the aqueous cleavage of the Si-F bond of Si(SiH3)3-F (a cluster model of silicon after a halogen's etch) by water, 2 further explicit waters, in pure water, associative path; ωB97M-V/SMD//B3LYP-D4 (remark: this method missed its lab check); Gibbs free energy of activation ΔG‡ at 25 °C for the greatest climb from the reactants or any previously reached minimum 81.7 kJ/mol; log10(k_Eyring/s⁻¹) per bond at 25 °C in pure water -1.5
the reaction cyclo[C(CHC)CH(O)CHCCH]* → CHCCHCH(O)CCHC* on Rh(100); rev-vdW-DF2 (remark: not checked against measurements); ΔrE for separately adsorbed species -0.47 eV